Simulation summary

Ga₂Al₃PAs₄ (No. 44) | hybrid DFT (HSE06) | computed band gap E_g 2.06 eV